DFT results

According to r²SCAN+rVV10, an aluminum-for-lead substitution (Al$_\text{Pb}$) (site 1 of 3) in SrPb$_{3}$Ti$_{4}$O$_{12}$ (Amm2) (on 1 of 6 sublattice sites) (remark: doubtful: it relaxed to a cell whose proportions differ from the given one's by over 8%) has a total magnetic moment per cell of 0.778 μB and a largest single-site spin moment (m$_{max}$) of 0.149 μB. According to DD-r²SCANH, Ru substituting for W in 2H-WSe2 (P63/mmc) (1 in 8) has a total magnetic moment per cell of 2 μB and a largest single-site spin moment (m$_{max}$) of 0.804 μB. At the PBEsol+SOC level, a phosphorus-for-selenium substitution (P$_\text{Se}$) in MgAl$_{2}$Se$_{4}$ (P$\bar{4}$2m) (on 1 of 16 sublattice sites) shows a total magnetic moment per cell of 0.997 μB, a largest single-site spin moment (m$_{max}$) of 0.316 μB and a max. abs. orbital moment on a single atom of 0.004 μB. According to r²SCAN, a chlorine-for-sulfur substitution (Cl$_\text{S}$) (site 4 of 4) in a sheet of Hf$_{3}$TiS$_{4}$Se$_{4}$ (on 1 of 12 sublattice sites) (remark: doubtful) has a total magnetic moment per cell of 1 μB and a largest single-site spin moment (m$_{max}$) of 0.252 μB. According to r²SCAN+rVV10, the neutral sulfur self-interstitial (S$_\text{i}$) in BeY$_{3}$CrS$_{7}$ (P6$_{3}$) (24-atom supercell) (remark: not the ground state) has a total magnetic moment per cell of 6 μB and a largest single-site spin moment (m$_{max}$) of 2.689 μB. At the r²SCAN level, a neutral Ga-on-Ti antisite in Ga2Ti2O7 (P21/c) (44-atom cell) shows a total magnetic moment per cell of 0.999 μB and a largest single-site spin moment (m$_{max}$) of 0.458 μB. At the r²SCAN level, a neutral Ga-on-As antisite in In3GaP3As (Amm2) (32-atom cell) (remark: doubtful: the moment doesn't fit the electron count, so bands are partly filled on this k-mesh) shows a total magnetic moment per cell of 0.778 μB and a largest single-site spin moment (m$_{max}$) of 0.106 μB. At the vdW-DF-C09 level, a neutral carbon monovacancy (V$_\text{C}$) (site 3 of 6) in PbSi$_{2}$C$_{3}$ (P3m1) (36-atom supercell) (remark: doubtful: the moment doesn't fit the electron count, so bands are partly filled on this k-mesh) shows a total magnetic moment per cell of 1.126 μB and a largest single-site spin moment (m$_{max}$) of 0.303 μB. At the r²SCAN+rVV10 level, Fe substituting for Ga (site 3 of 4) in Ga4Al3P2As5 (R3m) (1 in 12) shows a total magnetic moment per cell of 5 μB and a largest single-site spin moment (m$_{max}$) of 3.592 μB. At the AM05 level, a lutetium-for-tantalum substitution (Lu$_\text{Ta}$) in wolframite-type gallium tantalate (on 1 of 8 sublattice sites) shows a total magnetic moment per cell of 2 μB and a largest single-site spin moment (m$_{max}$) of 0.500 μB. At the PBEsol+SOC level, a nickel-for-copper substitution (Ni$_\text{Cu}$) in CuAs$_{3}$O$_{8}$ (C2/m) (on 1 of 4 sublattice sites) (remark: doubtful: the moment doesn't fit the electron count, so bands are partly filled on this k-mesh) shows a total magnetic moment per cell of 2.84 μB, a largest single-site spin moment (m$_{max}$) of 1.489 μB and a max. abs. orbital moment on a single atom of 0.174 μB. According to rVV10, a neutral tellurium monovacancy (V$_\text{Te}$) (site 1 of 3) in W$_{3}$MoS$_{5}$Te$_{3}$ (P3m1) (36-atom supercell) (remark: doubtful) has a total magnetic moment per cell of 0.109 μB and a largest single-site spin moment (m$_{max}$) of 0.030 μB. According to HSE, a carbon-for-phosphorus substitution (C$_\text{P}$) in Cs$_{2}$PtP$_{2}$ (C2/c) (on 1 of 12 sublattice sites) has a total magnetic moment per cell of 1 μB and a largest single-site spin moment (m$_{max}$) of 0.185 μB. According to rVV10, a neutral cobalt monovacancy (V$_\text{Co}$) in CoI$_{3}$ (C2/m) (32-atom supercell) (remark: doubtful) has a total magnetic moment per cell of 0.191 μB and a largest single-site spin moment (m$_{max}$) of 0.028 μB. At the GGA-PBEsol level, a palladium-for-nickel substitution (Pd$_\text{Ni}$) in Ni$_{2}$VPO$_{7}$ (Cm) (on 1 of 6 sublattice sites) (remark: doubtful: a missing or small moment may come from starting with too little spin, or none) shows a total magnetic moment per cell of 10 μB. According to r²SCAN, Ta substituting for Sr in Sr2MnCu3Ge4 (C222) (1 in 6) (remark: doubtful) has a total magnetic moment per cell of 9.865 μB.